{"compound": "AgHI2", "space_group": "Pccm", "method": "r2SCAN+rVV10", "effective hole mass parallel to a [m₀]": 0.76, "hole eff. mass (b direction) [m₀]": 1.2, "c-axis hole mass m_h,c [m₀]": 1.3}
{"compound": "Mn4OF6", "space_group": "P42/nmc", "method": "r2SCAN+U", "ab-plane hole mass [m₀]": 5.8, "c-axis hole mass m_h,c [m₀]": 9.8}
{"compound": "C14H18N2O4S", "space_group": "P-1", "method": "r2SCAN+rVV10", "m* of holes at 13° from the normal to (100) [m₀]": 8.8, "hole mass m_h at 13° off the b-axis [m₀]": 14, "m* of holes at 7° from the normal to (001) [m₀]": 49}
{"compound": "Li2GeF6 (lithium hexafluorogermanate)", "space_group": "P321", "method": "r2SCAN", "ab-plane hole mass [m₀]": 29, "c-axis hole mass m_h,c [m₀]": 15}
{"compound": "ordered Sn0.5Ge0.5Se", "space_group": "Pmc21", "method": "r2SCAN+rVV10", "hole eff. mass (b direction) [m₀]": 0.45, "effective hole mass parallel to a [m₀]": 0.53, "c-axis hole mass m_h,c [m₀]": 0.65}
{"compound": "PbZrO3 (lead zirconate)", "space_group": "Cm", "method": "r2SCAN", "hole eff. mass (b direction) [m₀]": 0.52, "c-axis hole mass m_h,c [m₀]": 0.89, "effective hole mass parallel to a [m₀]": 1.2}
{"compound": "Ag2Mg3(AsO4)3", "space_group": "C2/c", "method": "r2SCAN", "hole effective mass m_h* at 5° from [001] [m₀]": 2.4, "m* of holes at 5° from the normal to (100) [m₀]": 9.5}
{"compound": "Ga6GeTe10", "space_group": "C2", "method": "r2SCAN+rVV10", "hole eff. mass (b direction) [m₀]": 0.64, "hole effective mass m_h* at 7° from [001] [m₀]": 0.84, "m* of holes at 7° from the normal to (100) [m₀]": 2.5}
{"compound": "TaICl3", "space_group": "Immm", "method": "r2SCAN+rVV10", "effective hole mass parallel to a [m₀]": 4.2, "c-axis hole mass m_h,c [m₀]": 30}
{"compound": "PbReO4I", "space_group": "Pmn21", "method": "r2SCAN", "effective hole mass parallel to a [m₀]": 0.30, "c-axis hole mass m_h,c [m₀]": 1.3}
{"compound": "AuTeBr8", "space_group": "P-1", "method": "r2SCAN+rVV10", "hole effective mass at 16° from [10−1] [m₀]": 5.7, "m_h* (17° from b*) [m₀]": 14, "hole effective mass at 15° from [101] [m₀]": 26}
{"compound": "ZrSe2S", "space_group": "P21/m", "method": "r2SCAN+rVV10", "hole eff. mass (b direction) [m₀]": 0.53, "m* of holes at 5° from the normal to (100) [m₀]": 5.1, "hole effective mass m_h* at 5° from [001] [m₀]": 10}
{"compound": "CuNi2Ti3(PO4)6", "space_group": "P1", "method": "r2SCAN+U", "effective hole mass m_h parallel to [1−11] [m₀]": 41}
{"compound": "Rb2ReI4Br2", "space_group": "C2/m", "method": "r2SCAN+rVV10", "m* of holes at 12° from the normal to (100) [m₀]": 1.4, "hole effective mass m_h* at 12° from [001] [m₀]": 1.6, "hole eff. mass (b direction) [m₀]": 27}
{"compound": "SrAgScS3", "space_group": "P21/m", "method": "r2SCAN", "hole eff. mass (b direction) [m₀]": 0.37, "m* of holes at 6° from the normal to (100) [m₀]": 1.8, "hole effective mass m_h* at 6° from [001] [m₀]": 4.8}
{"compound": "SrAgF6", "space_group": "P-1", "method": "r2SCAN", "hole effective mass at 2° from [111] [m₀]": 2.5, "hole effective mass at 24° from [10−1] [m₀]": 8.5, "hole effective mass at 9° from [01−1] [m₀]": 49}
{"compound": "anti-B-sesquioxide-type magnesium nitride", "method": "r2SCAN", "hole effective mass at 20° from [10−1] [m₀]": 0.67, "hole eff. mass (b direction) [m₀]": 1.6, "hole effective mass at 8° from [101] [m₀]": 7.3}
{"compound": "CoTi2O2(PO4)2", "space_group": "P21/c", "method": "r2SCAN+U", "hole eff. mass (b direction) [m₀]": 7.3, "c-axis hole mass m_h,c [m₀]": 14}
{"compound": "K4Pa3UN8", "space_group": "R-3m", "method": "r2SCAN", "c-axis hole mass m_h,c [m₀]": 38}
{"compound": "CsGdTe2", "space_group": "P63/mmc", "method": "r2SCAN+rVV10", "ab-plane hole mass [m₀]": 0.50}
{"compound": "C8H12Br2N5ORe", "space_group": "P-1", "method": "r2SCAN+rVV10", "m* of holes at 15° from the normal to (100) [m₀]": 8.0, "hole effective mass at 18° from [011] [m₀]": 21}
{"compound": "KTlReCl6", "space_group": "P-31c", "method": "r2SCAN+rVV10", "ab-plane hole mass [m₀]": 5.3, "c-axis hole mass m_h,c [m₀]": 5.5}
{"compound": "TlBeGaBr4", "space_group": "P21/m", "method": "r2SCAN+rVV10", "m* of holes at 5° from the normal to (100) [m₀]": 0.63, "hole effective mass m_h* at 5° from [001] [m₀]": 2.2, "hole eff. mass (b direction) [m₀]": 3.2}
{"compound": "NaVMo2O8", "space_group": "C2/m", "method": "r2SCAN+U", "hole eff. mass (b direction) [m₀]": 2.6, "m_h* (2° from a) [m₀]": 6.8}
{"compound": "SrPaMoO6", "space_group": "P-31c", "method": "r2SCAN", "ab-plane hole mass [m₀]": 11, "c-axis hole mass m_h,c [m₀]": 43}
{"compound": "C11H11N3S2", "space_group": "P-1", "method": "r2SCAN+rVV10", "m* of holes at 3° from the normal to (100) [m₀]": 9.7, "hole effective mass at 10° from [011] [m₀]": 44}
{"compound": "Rb3ErAc2Se6", "space_group": "C2/m", "method": "r2SCAN+rVV10", "effective hole mass parallel to a [m₀]": 0.88, "hole eff. mass (b direction) [m₀]": 0.90, "hole effective mass m_h* normal to the (001) plane [m₀]": 3.5}
{"compound": "C4H6O6 (tartaric acid)", "space_group": "P21", "method": "r2SCAN+rVV10", "hole eff. mass (b direction) [m₀]": 1.9, "hole effective mass at 6° from [10−1] [m₀]": 9.4, "hole effective mass at 19° from [101] [m₀]": 18}
{"compound": "Tl2ReCl4F2", "space_group": "C2/m", "method": "r2SCAN+rVV10", "effective hole mass parallel to a [m₀]": 3.3, "hole eff. mass (b direction) [m₀]": 7.8, "hole effective mass m_h* normal to the (001) plane [m₀]": 30}
{"compound": "K3NiPd3O8", "space_group": "C2/m", "method": "r2SCAN+U", "m_h* (10° from a) [m₀]": 7.0, "hole eff. mass (b direction) [m₀]": 37}
{"compound": "Rb3GeF7", "space_group": "R-3m", "method": "r2SCAN", "ab-plane hole mass [m₀]": 8.4, "c-axis hole mass m_h,c [m₀]": 6.9}
{"compound": "SO3 (sulfur trioxide)", "space_group": "Ama2", "method": "r2SCAN+rVV10", "effective hole mass parallel to a [m₀]": 4.0, "c-axis hole mass m_h,c [m₀]": 33, "hole eff. mass (b direction) [m₀]": 42}